Calculated properties

We ran r2SCAN on YLaAl4 [F-43m] and found that its DOS near EF (about ±0.2 eV) is 0.662 states/eV per atom. We ran LDA on calcium silver copper phosphide (Ca₂AgCuP₂) [No. 187] and found that its DOS near EF (about ±0.2 eV) is 0.137 states/eV per atom. When Au [Fm-3m] is calculated with vdW-DF3-opt2, the DOS near EF (about ±0.2 eV) is 0.285 states/eV per atom and the average electron speed at the Fermi level is 13.46 10⁵ m/s. When WOBr₂I₂ [No. 12] is calculated with r2SCAN+rVV10, the DOS near EF (about ±0.2 eV) is 0.090 states/eV per atom.